amorphous In-Ga-Zn-O (In:Ga:Zn = 3:1:2), O atom (bonded to 2 In and 2 Zn at 1.89 to 2.64 Å), defect-free quenched configuration #7 by LAK on r²SCAN geometries (remark: such values missed their lab check; a learned potential made the glass; the sign means little, as η is near 1) => ¹⁷O quadrupolar coupling constant C_Q 1.43 MHz
bare Mo(110) surface, reaction Ru(tmm)(CO)3 → Ru(tmm)(CO)3* (between the inhibitors; Ru(tmm)(CO)3 = tricarbonyl(trimethylenemethane)ruthenium) at a full inhibitor layer of bis(dimethylamino)dimethylsilane (bound by SiMe2(NMe2)2 → SiC6H17N2* + ½ H2; 2.0 per nm²), 1.54 nm² periodic slab, gas held at 10 Pa by transition-state theory on optB88-vdW//r²SCAN+rVV10 (remark: not checked against measurements; from a constrained structure, not a true saddle; the inhibitors move aside, over an unknown barrier; the top may be a constrained point on the way into the layer; with estimated vibrations) => lg(r_net / s⁻¹) per site, competing pathways excluded, T = 150 °C 3.9, lg(r_net / s⁻¹) per site, competing pathways excluded, T = 250 °C 2.9, lg(r_net / s⁻¹) per site, competing pathways excluded, T = 350 °C 2.1
a 6-atom Ni cluster on Ru(0001), lowest flat-lying form by r²SCAN+rVV10 => shortest Ni-Ni distance in the cluster 2.45 Å, closest contact with a surface Ru atom 2.38 Å, Σq_Bader over the cluster atoms 0.07 e, sum of the Hirshfeld spin moments of the cluster atoms 4.2 μ_B, E_adh, frozen free-cluster reference (positive = bound) 14.67 eV
amorphous In-Ga-Zn-O (In:Ga:Zn = 4:1:1), O atom (bonded to 4 In; 2.75 Å from the defect) at an O vacancy holding one H (charge -1; as H on metal; the missing O was bonded to 4 In; nearest metals In at 1.8 Å, In at 2.0 Å, In at 2.6 Å, In at 2.8 Å and In at 3.4 Å) by HSE06 on r²SCAN geometries (remark: such values missed their lab check; a learned potential made the glass; it may ionize in a larger cell; metals trap two of the electrons, and in HSE06 such forms are almost never as stable as charge +1) => ¹⁷O quadrupolar coupling constant C_Q -1.84 MHz
free-standing (100) slab of antipolar orthorhombic (Pbca) HfO2 with 6 cation layers, Miller indices referred to a 10.0 × 5.2 × 5.0 Å cell, 1 NH3 adsorbed per 26 Å² surface cell on each side by LDA on r²SCAN+rVV10 geometries (remark: not checked against measurements) => surface formation energy (mean of both faces, relative to the crystal and free NH3 at 0 K) 0.97 J/m^2, energy with respect to the bulk monoclinic (P21/c) phase and isolated NH3 at 0 K 294.5 meV per cation, total energy of the corresponding bulk phase relative to the bulk m-phase (P21/c) 28.9 meV per cation, average adsorption energy E_ads per NH3 molecule, referenced to the clean slab (negative if favourable) -1.965 eV
NH2/NH-terminated β-Si3N4(0001) (6.0 NH2 nm⁻², 6.0 NH nm⁻²), band of the N-H stretch of hydrogen-bonded NH bonded to two Si (2 modes per cell) at the reacting site after the step N-H* + SiMe2(NMe2)2 → N-SiMe(NMe2)2* + CH4, lateral cell size 1.5 nm² by r²SCAN+rVV10 (remark: the product may have lower forms) => average length of the stretching bonds 1.024 Å, Cartesian spring constant between the bonded atoms along the internuclear axis 36.7 eV/Å², length of the H···N hydrogen bond 2.07 Å
interstitial H in amorphous In-Zn oxide (In:Zn = 1:5), 150-atom sample no. 3 by HISS (remark: a learned potential made the glass; the activation energy is too high, to judge by measurements) => long-range migration enthalpy Em from the ground-state site, q = +1 1.32 eV
α-cristobalite SiO2(101) slab terminated by 4.9 single Si–OH groups per nm² of surface, etch step (*O)3Sn(OH) + HF(g) + H2O(g) → (*O)3SnF + H2O(g) + H2O(g) (HF replacing OH, with H2O as the proton's relay; Sn in place of the reacting Si atom), periodic slab with a lateral area of 1.63 nm² by rev-vdW-DF2//r²SCAN+rVV10 (remark: not checked against measurements; a lower adsorbed state, with the proton already passed, may exist) => coadsorption energy E_coads of both reactant molecules (negative = bound) -1.54 eV
removal of one neutral fluorine atom from GeF2Br⁺ in vacuum to leave GeFBr⁺ by ωB97M-V//ωB97X-D3(BJ) (remark: not checked against measurements) => dissociation energy (T = 0 K) 4.22 eV
single Pd atom adsorbed on Cu(111) by r²SCAN+rVV10 => dTS(ad–Cu), shortest, lowest-barrier hop 2.39 Å, height h at the TS of the most favorable hop, above the top atom of the clean surface 1.88 Å, Bader partial charge at the lowest-barrier hop's transition state -0.20 e, abs(ms) of the adatom from Hirshfeld partitioning, saddle point of the lowest-barrier hop 0.00 μ_B
vapor-phase Fe(O2CH) splitting into one iron atom and O2CH by r²SCAN-D4//ωB97X-D3(BJ) (remark: not checked against measurements; a ground state's spin is unsure) => energy required to break the bond at T = 0 K 3.82 eV
superlattice of alternating rutile TiO2 and SnO2 layers in the (001) orientation, alternating 3 and 3 cation planes, zero stress, space group Amm2, ideal rutile axes with a ≤ b by PBEsol on r²SCAN+rVV10 geometries (remark: this method missed its lab check) => ε∞,aa 5.58, b-axis optical permittivity 5.58, electronic (ion-clamped) permittivity along c 6.21
amorphous In-Ga-Zn oxide (In:Ga:Zn = 1:1:4), O atom (bonded to 1 In and 3 Zn; 3.45 Å from the defect) at interstitial H (charge -1; as a hydroxyl; nearest metals Zn at 2.5 Å, Zn at 2.5 Å, Zn at 2.5 Å, Zn at 2.6 Å and Zn at 3.1 Å) by r²SCAN (remark: not checked against measurements; a learned potential made the glass; metals trap two of the electrons, and in HSE06 such forms are almost never as stable as charge +1; without the cell's charged background, about 0.2 eV higher per unit of positive charge; with the core hole its sign may differ) => initial-state contribution to the O 1s binding energy shift from the average over O atoms in the defect-free film 0.09 eV, O 1s binding energy shift without final-state effects, relative to the same atom in the absence of the defect 0.32 eV
short-circuited W(110)/HfO2(001)/W(110) capacitor with a polar Pca2_1 film, 4 cation planes thick, bcc W strained to fit the film, abrupt single-domain model, polarization counted from cubic fluorite, planes counted from the interface that the polarization points away from by r²SCAN+rVV10 (remark: not checked against measurements) => average Bader charge of the cations in cation plane 1 2.45 e, average Bader charge of the cations in cation plane 2 2.66 e, average Bader charge of the cations in cation plane 3 2.65 e, average Bader charge of the cations in cation plane 4 2.27 e
metal-insulator-metal structure with Pt(111) electrodes and an amorphous Al2O3 dielectric, Al atom (bonded to 5 O at 1.73 to 2.00 Å; 4.1 Å into the amorphous Al2O3 from the electrode's outer plane) in a stack by r²SCAN ΔSCF (remark: atoms' shifts narrowly missed their lab check; one small model of the interface; the shift's zero is unsure by a few tenths of an eV; the frozen core made Al's shifts 12% off in test molecules) => ΔEB(Al 2p) relative to the a-Al2O3 average taken 3–5.5 Å from the metal electrode -0.61 eV
near-interfacial V_O in an amorphous HfO2/InGaZn4O7 bilayer, both layers amorphous, 2.7 Å into the amorphous InGaZn4O7 from interface 1, total charge 0, reaction: the O vacancy + H2 → 2 H on its cations by r²SCAN (remark: one path at one site in one model; may include a change elsewhere in the stack; a lower spin state wasn't relaxed; only H's modes are counted; not checked against measurements) => ZPE correction to Ea,fwd with ordinary hydrogen (protium) -0.128 eV, ΔZPE of the forward barrier for D -0.090 eV, zero-point contribution to the barrier of the back reaction with hydrogen -0.168 eV, zero-point shift of the backward barrier, ²H -0.119 eV, ZPE correction to ΔE_rxn with ordinary hydrogen (protium) 0.040 eV, zero-point energy contribution to ΔE of reaction, with deuterium 0.028 eV